Relaxed structures from a DFT study of Ga on As's site near the interface of Al2O3 on cation-terminated In0.5Ga0.5As(001)

They can include metastable forms and reference structures, such as a clean host or a free molecule. Learned potentials proposed many of the starting structures, and made any amorphous part.

A periodic cell (Al116As95Ga57H4In56O196, charge +2), relaxed in HSE06:
524
Lattice="11.849 11.7451 0 -11.849 11.7451 0 0.4268 0.5867 31.418" pbc="T T T"
In -5.342 5.635 0.037
Ga -2.764 3.146 0.104
O -3.99 10.58 0.14
O 7.862 10.575 0.136
In 0.514 11.833 0.077
In -11.363 11.863 0.07
Ga -2.783 14.873 0.059
Ga 2.67 3.327 0.241
Ga 2.668 15.054 0.241
In -0.419 6.6 0.273
In -0.441 18.355 0.273
In -5.717 11.79 0.476
In 6.14 11.793 0.47
Ga 2.932 9.144 0.822
Ga -8.943 9.164 0.843
Ga -2.888 9.26 0.843
Ga 8.966 9.265 0.847
As 4.402 4.747 1.518
As 4.395 16.48 1.531
As -1.597 16.443 1.642
As -1.585 4.715 1.669
As -4.198 13.543 1.654
As 7.654 13.541 1.667
As -4.314 19.191 1.749
As -4.315 7.449 1.765
As 1.559 7.458 1.82
As -10.15 13.411 1.825
As 1.7 13.401 1.832
As 1.545 19.205 1.823
As -1.295 10.762 1.869
As 10.556 10.765 1.879
As -7.425 10.613 2.017
As 4.432 10.606 2.005
In 0.055 3.207 3.11
In -5.912 15.005 3.066
In 0.047 14.953 3.099
In 5.937 15 3.08
Ga 3.114 6.075 3.191
Ga -2.818 12.097 3.217
Ga 9.033 12.094 3.229
Ga -2.952 17.799 3.244
Ga 3.107 17.823 3.195
Ga -2.95 6.067 3.262
In 6.01 8.946 3.275
In -5.848 8.95 3.283
In 0.094 9.104 3.297
In 0.09 20.851 3.311
Ga -8.835 12.084 3.403
Ga 3.021 12.073 3.401
As 1.7 4.613 4.629
As -4.206 10.521 4.623
As 7.649 10.511 4.624
As 1.687 16.362 4.625
As -1.521 1.828 4.715
As -4.314 4.609 4.701
As -1.529 7.571 4.679
As 4.355 7.579 4.734
As -7.37 13.539 4.716
As 4.479 13.53 4.72
As -1.526 13.571 4.708
As -4.315 16.348 4.693
As -1.537 19.306 4.675
As 4.347 19.33 4.743
As -10.155 10.528 4.799
As 1.694 10.521 4.791
In 0.113 6.107 6.101
Ga -2.879 9.063 6.135
Ga 8.973 9.053 6.139
In -5.802 11.976 6.121
In 0.05 12.038 6.142
In 6.057 11.97 6.117
In 0.109 17.859 6.11
In 0.052 0.296 6.156
Ga -2.911 3.208 6.192
Ga 3.049 3.201 6.161
In -5.858 6.122 6.164
In 5.993 6.114 6.156
Ga -8.808 9.068 6.245
Ga 3.043 9.059 6.229
Ga -2.915 14.948 6.19
Ga 3.043 14.949 6.15
As 1.684 1.73 7.635
As -1.501 4.677 7.616
As 4.405 4.657 7.643
As -4.251 7.608 7.619
As 1.665 7.566 7.643
As 7.595 7.592 7.618
As -1.526 10.538 7.611
As 4.447 10.537 7.629
As 10.325 10.533 7.616
As 7.608 13.438 7.645
As 1.675 13.476 7.617
As -1.501 16.408 7.615
As 4.394 16.405 7.631
As -7.405 10.552 7.651
As -4.25 13.441 7.653
As 1.655 19.327 7.657
In 0.067 3.185 9.089
Ga -2.87 6.138 9.072
Ga 3.046 6.114 9.095
In 0.048 9.048 9.065
In -5.831 9.065 9.113
In 6.008 9.051 9.1
Ga -8.804 12.004 9.103
Ga -2.868 11.984 9.111
Ga 3.057 12.007 9.06
Ga 8.977 11.976 9.11
In -5.859 14.919 9.097
In 0.075 14.928 9.096
In 5.99 14.919 9.07
Ga -2.864 17.873 9.066
Ga 3.038 17.858 9.094
In 0.058 20.822 9.098
As -4.249 4.66 10.515
As 1.658 10.532 10.498
As -4.22 16.384 10.542
As 1.66 4.672 10.568
As 4.425 7.548 10.58
As -1.501 7.573 10.582
As -4.222 10.517 10.596
As 7.599 10.507 10.578
As -10.202 10.559 10.577
As -1.492 13.44 10.591
As 10.352 13.449 10.586
As -7.45 13.472 10.603
As 4.399 13.465 10.557
As 1.668 16.406 10.566
As -1.502 19.305 10.566
As 4.422 19.305 10.555
Ga 3.003 9.052 11.925
Ga 3.007 20.763 11.95
Ga 2.982 3.194 12.017
In 6.074 6.103 12.036
Ga -2.867 9.023 12.047
Ga 8.962 9.006 12
In -5.786 12.037 12.033
In 0.131 11.978 12.05
In 6.019 12.021 12.01
Ga -2.848 14.943 12.027
Ga 3.035 14.942 12.011
Ga 8.954 14.945 11.979
In 6.033 17.846 12.03
In 0.079 6.097 12.072
In 11.948 12.034 12.119
In 0.103 17.865 12.063
As -7.451 10.491 13.342
As 4.352 10.493 13.369
As -1.545 4.628 13.51
As 4.455 4.567 13.512
As -4.214 7.542 13.531
As 1.632 7.667 13.541
As -1.434 10.439 13.498
As 10.318 10.452 13.462
As -4.212 13.531 13.535
As 1.673 13.516 13.51
As 7.594 13.526 13.473
As -1.462 16.361 13.538
As 4.431 16.372 13.488
As 1.689 19.355 13.533
As 1.638 1.871 13.631
As -4.191 19.281 13.564
Ga 3.392 6.406 14.63
In -5.89 9.059 14.837
In 5.998 9.127 14.81
Ga -8.785 11.948 14.765
Ga 8.883 11.909 14.816
Ga -2.747 12.017 14.849
Ga 3.091 12.008 14.836
Ga 3.062 17.826 14.932
Ga -2.852 6.076 15.048
In 5.956 14.9 15.02
Ga -2.775 17.8 15.048
In -0.026 20.709 15
In 0.114 14.949 15.095
In -5.805 14.952 15.11
In -0.169 3.151 15.169
In -0.022 8.976 15.187
As -4.183 10.54 16.154
As 1.576 22.424 16.218
As 1.63 10.692 16.347
As 7.397 10.681 16.293
As -7.161 13.019 16.315
As 4.571 13.162 16.398
As 4.496 19.286 16.386
As 4.538 7.539 16.463
As 10.215 13.17 16.452
As -1.439 13.322 16.508
As 7.633 16.282 16.521
As 1.795 16.408 16.501
As -4.13 16.318 16.576
As -1.404 19.165 16.635
As -1.414 7.299 16.705
In 0.222 4.887 17.417
Ga 8.861 9.136 17.433
Ga 2.885 20.772 17.399
Ga -3.029 8.971 17.589
Ga 3.026 9.214 17.606
Ga 3.103 14.601 17.656
Ga 2.499 6.245 17.773
In -5.442 6.426 17.815
In 0.321 0.495 17.95
In -5.22 18.288 17.872
In -5.345 11.906 18.042
Ga -2.909 14.573 18.023
Ga 8.871 14.556 17.967
In 0.408 12.228 18.098
O 1.676 7.941 18.165
Ga -8.42 13.688 18.175
O 1.507 19.752 18.168
In 0.529 17.907 18.294
O -4.515 8.168 18.44
In 6.225 12.059 18.357
O 1.606 2.114 18.528
O 7.654 8.182 18.546
O 1.642 13.843 18.622
H -2.024 3.702 18.843
O 9.021 10.331 18.877
O -3.951 13.238 18.932
O 7.885 13.298 18.963
O -7.46 15.035 18.997
O 4.345 15.066 18.975
O 3.852 9.699 19.064
O -9.009 10.008 19.071
O -3.183 10.199 19.125
H -2.155 15.445 19.063
O 3.439 6.033 19.439
O 3.369 17.758 19.527
O 0.695 4.594 19.594
Al 0.827 8.273 19.641
O -6.114 10.443 19.614
O 4.489 12.415 19.647
O -7.851 12.579 19.624
Al 1.383 20.736 19.601
Al 4.655 4.792 19.792
O -0.616 9.231 19.758
Al -4.687 9.341 19.777
O 0.735 16.361 19.773
Al 4.576 16.575 19.813
O -5.758 17.568 19.778
O 6.058 17.587 19.803
Al 7.688 9.36 19.938
O 6.283 10.487 19.912
O 11.715 11.828 19.917
O -0.284 21.141 19.935
Al 1.173 2.943 20.046
O -0.193 11.674 19.996
Al -1.73 10.669 20.138
Al 10.272 10.707 20.08
Al -7.858 10.87 20.117
Al 1.196 14.703 20.096
Al 4.457 10.749 20.262
O -0.075 18.695 20.438
O -0.061 7.05 20.581
Al 4.434 13.977 20.593
Al -7.438 14.033 20.714
O -0.351 2.53 20.822
O 2.201 8.338 20.795
Al -3.828 13.219 20.765
Al 8.045 13.257 20.778
O -0.346 14.224 20.813
O -5.556 13.97 20.926
O 6.317 13.99 20.935
Al 3.105 6.871 20.964
Al 3.098 18.542 21.015
O 2.273 20.052 20.952
O 2.6 2.95 21.087
Al 0.436 5.493 21.089
O 9.347 9.434 21.12
O 9.613 12.226 21.1
O -2.268 12.262 21.105
O 2.641 14.673 21.109
O 7.194 8.154 21.249
O -4.732 8.275 21.221
Al 0.458 17.263 21.245
Al -0.845 20.065 21.303
Al -5.668 6.725 21.37
Al 6.216 6.698 21.354
Al -0.978 8.411 21.428
O -7.112 15.795 21.402
O 4.781 15.784 21.4
O -2.352 9.639 21.482
O -3.254 14.844 21.512
O 8.615 14.872 21.497
Al -0.39 12.575 21.641
Al 11.464 12.611 21.623
O 2.109 5.639 21.811
O -8.666 10.625 21.77
O 3.343 10.586 21.793
Al -1.521 3.303 21.949
O 4.55 6.906 21.919
O -4.488 11.921 21.925
Al -1.51 15.019 21.942
Al 6.732 15.47 21.928
O 7.42 12.036 22.017
Al -5.036 15.421 21.96
O 2.117 17.399 21.997
O 4.546 18.676 22
O -0.883 4.95 22.152
O -7.499 12.891 22.193
O 4.357 12.944 22.196
O -0.895 16.664 22.229
Al 2.163 9.279 22.332
Al 3.045 4.134 22.417
O 1.296 12.638 22.384
O -10.574 12.695 22.392
O -4.913 17.18 22.376
O 6.957 17.22 22.359
O -2.041 7.423 22.475
Al 8.476 8.521 22.503
Al -3.447 8.604 22.545
O 0.325 9.112 22.454
Al 3.094 15.827 22.454
O -1.923 19.181 22.475
O 0.321 20.78 22.522
Al 2.153 20.988 22.458
Al -5.826 12.804 22.667
Al 6.028 12.898 22.663
Al -2.841 11.472 22.805
Al 9.01 11.562 22.839
Al -8.974 12.082 22.842
Al 2.928 12.066 22.817
O -0.97 11.446 23.018
O 10.892 11.411 22.952
O -0.796 14.056 23.241
O -0.804 2.34 23.254
Al -1.558 6.046 23.447
O -5.297 14.421 23.384
O 6.579 14.496 23.392
O 2.857 8.078 23.5
Al -1.561 17.799 23.501
O 1.611 3.795 23.59
O 8.644 9.962 23.603
O 1.636 15.481 23.618
O 2.882 19.852 23.628
O 4.144 4.78 23.692
O -3.325 9.987 23.72
O 4.176 16.512 23.71
Al 1.071 2.092 23.791
Al 3.831 6.586 23.81
Al 0.001 10.253 23.799
Al 1.096 13.784 23.787
Al 3.806 18.312 23.83
Al -0.029 21.968 23.802
O -4.277 7.712 23.871
O 7.653 7.709 23.878
O -2.97 12.909 23.939
O 1.834 10.334 23.979
O 8.903 12.944 24.001
O 1.813 22.092 24.028
Al -4.546 6.003 24.052
Al -4.604 17.771 24.071
O -2.87 5.196 24.227
O -2.902 16.961 24.251
O -0.1 6.39 24.405
O -5.63 12.19 24.408
O 6.217 12.263 24.416
O -9.028 13.041 24.36
O 2.836 13.01 24.359
O -0.076 18.103 24.435
Al -4.462 13.5 24.62
Al 7.386 13.564 24.63
Al 1.188 5.156 24.717
O 5.342 6.875 24.652
Al 1.2 16.846 24.732
O 5.271 18.562 24.766
Al -1.508 13.439 24.906
Al 2.425 8.957 24.986
Al 10.351 13.485 24.952
Al -3.675 8.953 25.141
Al 8.25 8.979 25.086
Al 2.419 20.741 25.086
O 0.276 1.492 25.242
O 2.632 6.009 25.209
O -0.802 9.58 25.21
O 0.27 13.199 25.225
Al -6.8 16.332 25.213
O -5.056 16.527 25.235
O -0.791 21.336 25.24
Al 5.063 16.433 25.256
O 6.83 16.563 25.262
O 2.639 17.692 25.255
O -5.484 9.554 25.44
O 6.42 9.602 25.371
O -2.315 19.343 25.546
O -2.368 7.593 25.566
Al -3.279 4.184 25.729
Al -0.437 7.8 25.687
Al -3.295 15.905 25.71
Al -0.415 19.527 25.703
O -1.567 3.416 25.793
Al 5.455 8.208 25.836
O -1.585 15.124 25.781
Al -6.443 8.164 25.928
Al -5.74 11.232 25.905
Al 6.126 11.265 25.882
Al -8.144 13.203 25.899
Al 3.728 13.224 25.887
O -7.212 14.755 25.962
O 4.649 14.797 25.97
O 1.275 8.341 26.14
O 3.76 8.766 26.097
O -3.982 14.281 26.054
O 7.888 14.306 26.086
O 1.266 20.079 26.202
O 3.738 20.532 26.207
O 1.066 4.35 26.294
O -2.084 12.269 26.287
O 9.798 12.288 26.312
O 1.054 16.058 26.318
O -7.247 11.824 26.565
O 4.618 11.835 26.56
O -3.231 9.727 26.711
O 8.643 9.741 26.676
Al -1.54 10.53 26.689
Al 10.334 10.541 26.709
O 4.54 5.372 26.834
Al 0.77 12.811 26.834
Al 0.758 1.084 26.856
O 4.547 17.122 26.919
Al 2.643 5.144 26.998
O -0.68 6.603 27.042
O 6.609 7.499 27.029
O 0.264 11.195 27.044
Al 2.635 16.865 27.026
O -0.682 18.321 27.05
Al -2.444 18.419 27.042
Al -0.388 3.713 27.103
Al -2.446 6.685 27.072
O -5.246 7.481 27.097
O 2.422 13.246 27.121
O -9.434 13.255 27.136
Al -0.41 15.423 27.099
O 0.282 22.952 27.067
O -4.876 12.083 27.237
O 6.988 12.094 27.229
O -3.128 16.826 27.24
O -3.097 5.077 27.271
Al -3.364 13.067 27.396
Al 8.498 13.06 27.4
Al 2.637 8.135 27.513
Al 2.62 19.865 27.591
Al -6.988 15.44 27.724
Al 4.871 15.43 27.74
O -0.271 2.115 27.878
O 1.953 6.504 27.94
O -0.276 13.821 27.869
Al 7.667 8.871 28.007
O 1.94 18.221 27.981
Al 5.617 6.367 28.063
Al -4.187 8.859 28.054
Al 5.623 18.089 28.135
O 3.119 3.853 28.191
O -0.992 9.464 28.193
O 3.119 15.57 28.211
O -0.994 21.232 28.217
O 4.205 7.605 28.312
Al 0.303 6.252 28.436
O 6.092 9.727 28.405
Al 5.44 12.145 28.366
Al -6.41 12.164 28.38
O -5.596 16.408 28.44
Al 0.282 17.963 28.45
O -2.962 19.244 28.442
O 4.194 19.334 28.382
O -2.958 7.488 28.487
O -5.751 9.711 28.467
O -6.924 13.883 28.481
O 4.93 13.866 28.482
O -3.125 14.462 28.524
O 6.287 16.376 28.473
O 2.01 9.549 28.624
Al 0.409 10.412 28.583
O 8.826 14.45 28.551
Al 0.395 22.194 28.625
O -0.052 4.541 28.687
Al -3.861 16.011 28.708
Al 8.028 15.993 28.734
O -0.078 16.251 28.692
O 1.989 21.303 28.675
Al -8.751 13.737 28.768
Al 3.099 13.718 28.759
O -2.582 12.11 28.86
O 9.257 12.096 28.857
O 3.738 11.923 29.147
O -8.11 11.939 29.159
Al 10.591 13.19 29.24
Al -1.188 13.109 29.251
Al -6.639 8.572 29.431
Al 5.216 8.582 29.376
Al -1.837 20.242 29.448
Al -1.822 8.503 29.46
O -3.359 9.547 29.509
O 8.463 9.532 29.492
O 6.18 7.124 29.709
O -0.356 7.227 29.674
Al 3.054 10.482 29.732
O -0.031 11.747 29.715
O -0.393 18.947 29.676
O -0.067 23.553 29.72
O -5.674 7.111 29.766
Al -8.796 10.5 29.753
Al -3.759 11.193 29.793
Al 8.087 11.18 29.791
O 6.529 12.041 29.845
O -5.316 12.058 29.849
O 1.736 2.167 29.92
O 1.728 13.877 29.915
Al 0.652 3.568 30.03
Al 0.648 15.283 30.027
O -3.555 16.52 30.432
O -3.537 4.763 30.457
O 4.197 9.373 30.543
O -0.948 2.718 30.569
O -7.662 9.39 30.575
O -0.954 14.419 30.552
H -7.714 15.015 30.68
H 4.139 14.994 30.69
O 1.5 4.672 31.085
O 1.495 16.385 31.082
O -1.4 8.785 31.193
O -9.698 10.789 31.233
O 2.162 10.756 31.22
O -1.405 20.544 31.179
In -4.926 17.987 31.414
